First-principles data

| crystal | symmetry | case | functional | remark | result |
|---|---|---|---|---|---|
| loss of one H atom from adsorbed CH3CH(CH2)CH3 to the surface, forming CH3C(CH2)CH3* and H*, on Al-terminated Ni2Al3(10-11) | - | - | RPBE//rev-vdW-DF2 | the barrier may be too low, as DFT didn't follow the whole path | activation energy from the adsorbed reactant 0.94 eV |
| Br/Mo(100) with 2.5 Br atoms nm⁻² adsorbed on the originally clean surface | - | reaction HBr(g) → Br(surface) + 1/2 H2(g), surface area of 0.79 nm² per cell | r2SCAN+rVV10 | this method missed its lab check; r2SCAN+rVV10's magnetism here may be an artefact | average ΔE of reaction over the coverage range from zero to the present coverage -2.76 eV |
| beta-gallia | C2/m, no. 12 | pair made of a Zn substitutional on Ga and a Fe substitutional on Ga, charge 0, spin 2, on the Ga site with 4 O at a mean 1.84 Å and the Ga site with 6 O at a mean 2.00 Å, about C1 symmetry, nucleus: O with 3 Ga at 1.88 to 2.12 Å and 1 Fe at 1.99 Å, 1.99 Å from the atom with the most spin | DD-PBE0 on HSE06 geometries | - | a_iso(¹⁷O) -8.55 MHz; electron–nuclear dipolar coupling constant T for ¹⁷O (A∥ = A_iso + 2T) -1.30 MHz; ¹⁷O quadrupole coupling constant 2.27 MHz; Voronoi spin population of the atom 0.029 electrons |
| Sr and Sn co-doped wurtzite AlN (25% and 25% of cation sites, respectively) | - | cell and ions relaxed to zero stress, one Al24Sr12Sn12N48 SQS cell, single ferroelectric domain | r2SCAN+rVV10 | not checked against measurements; the gap is narrow, which makes responses unsure | stiffness tensor element c11 194 GPa; stiffness tensor element c12 100 GPa; stiffness tensor element c13 83 GPa; stiffness tensor element c33 207 GPa; stiffness tensor element c44 57 GPa |
| Si dangling bond (backed by three Si) with added S near the interface of SiO2 on Si0.75Ge0.25(001) strained to Si | - | distance from interface 2 into the Si0.75Ge0.25: 0.8 Å | DFT-r2SCAN | one site in one model; the site was built around H, so may be tight; a lower structure may be missing; the passivant also bonds to other atoms; its depth differs with its charge; not checked against measurements | Eb(S) at constant q = -1 (vs. free S atom, Eb > 0 means bound) 3.41 eV; Eb vs. free S atom (EF = Ec of Si0.75Ge0.25, > 0 if bound) 3.41 eV |
| amorphous gallium zinc oxide with an atomic Ga:Zn ratio of 1:2 | - | O atom (bonded to 3 Ga; 3.45 Å from the defect) at an O vacancy (charge 0; the missing O was bonded to 1 Ga and 2 Zn; nearest metals Zn at 1.3 Å, Ga at 1.6 Å, Zn at 2.2 Å, Zn at 3.4 Å and Ga at 3.4 Å) | HSE06 on r2SCAN geometries | such values missed their lab check; a learned potential made the glass | ¹⁷O NMR quadrupolar coupling parameter C_Q 3.95 MHz |
| gas-phase reaction Rh(C2H4)(acac) + HF → RhH(C2H4)(acac)F | - | acac: acetylacetonate | ωB97M-V//ωB97X-D3(BJ) | this method missed its lab check on activation energies | activation enthalpy ΔH‡ at 298 K for the singlet pathway from isolated reactants 12.6 kJ mol⁻¹ |
| transition state of the gas-phase protolysis TaH3Cp2 + HCOOH → TaH2(HCOO)Cp2 + H2 | - | singlet reaction channel | ωB97X-D3(BJ) | - | H–H bond-forming distance 0.87 angstrom; Mayer bond order (MBO) of the H–H bond being formed 0.52 |
| beta-silicon carbide | - | pair made of a Si vacancy and a P substitutional on Si, 3C polytype, charge -1, spin 1, about Cs symmetry, nucleus: C with 3 Si at 1.82 to 1.83 Å, with the most spin, mean of 2 alike | DFT-HSE06 | - | A_iso(¹³C) 66.9 MHz; ¹³C anisotropic hyperfine parameter b (A∥ = a + 2b) 23.8 MHz; Voronoi spin population of the atom 0.546 electrons; l = 0 projected spin population in the atom's PAW sphere 0.028 electrons; spin-up minus spin-down p occupation in the atom's PAW sphere 0.275 electrons |
| α-cristobalite SiO2(101) with 4.9 single silanols per nm² | - | band of the bend of CH bonded to two C and Hf (mixed with the C-C stretch of CH bonded to two C and Hf; skeletal bend at Hf bonded to six C and two O; the 4th highest in wavenumber of 7 such; one mode per cell) at the reacting site after the step O-H* + Hf(MeCp)2Me(OMe) → O-Hf(MeCp)Me(OMe)* + MeCpH, 1.6 nm² cell | r2SCAN+rVV10 | such values missed their lab check in r2SCAN+rVV10; the product may have lower forms | harmonic frequency 956 1/cm |
| molybdenum disilicide | I4/mmm, no. 139 | Ir substitutional on Si | DFT-r2SCAN | not checked against measurements; may not be converged with the cell's size | defect formation energy of dissolved Ir, chemical potentials fixed by bulk Ir and bulk Si 3.18 eV |
| corundum (aluminium oxide) | - | pair made of an O vacancy and a Ge substitutional on Al, total spin moment of 1 μB in the +2 charge state and 0 μB in the +1 charge state | HISS | one charge is never the lowest (negative U) | ΔQ (+2/+1) 4.05 amu^½ Å; largest shift in atomic position between the relaxed +2 and +1 charge states 0.45 angstrom |